Calculated properties

Calculations on Ba$_{2}$TiRuO$_{6}$ [No. 123] (-1.5% biaxial strain in the (001) plane) with DFT (PBE) yield a near-Fermi-level density of states (DOS, window half-width ≈ 0.2 eV) of 0.398 states/eV per atom.
Calculations on titanium tetrachloride [No. 15] with r2SCAN+D3(BJ) (remark: doubtful: it includes the strain energy of another functional's geometry) yield a ΔH$_{f}$ of -1.9 eV/atom.
With DFT (PBEsol), we obtain for Sc5YN6 [P4/mmm] a C$_{44}$ of 156.1 GPa, a ν$_{VRH}$ of 0.195, a longitudinal acoustic velocity (polycrystalline average) of 9.301 km/s, a transverse elastic wave velocity in the polycrystal of 5.726 km/s and a Θ$_{D}$ (elastic) of 827.0 K.
With PET-OMat-S (machine-learned potential), we obtain for tetragonal PdNa2I6 [I4/mmm, #139] a ΔH$_{f}$ of -0.7 eV/atom.
Calculations on Mo$_{4}$S$_{6}$SeTe [No. 6] (at 8 GPa) with GW (G0W0@PBE) yield a theoretical VBM–CBM gap of 0.4 eV.
Calculations on tetragonal perovskite lead titanate with GW (G0W0@PBE) yield a theoretical VBM–CBM gap of 3.5 eV.
Calculations on Co$_{2}$PtPd [No. 65] (+2% uniaxial strain along [001]) with DFT (PBEsol) yield a theoretical VBM–CBM gap of 0.0 eV.
With DFT (PBEsol), we obtain for NiPt [No. 166] (at 1.5 GPa) a lattice parameter a of 2.673 Å, a unit-cell parameter c of 12.54 Å, a ρ of 16.29 g/cm^3, an avg. NN distance r$_{NN}$ of 2.598 Å and a minimum nearest-neighbour distance for Pt of 2.598 Å.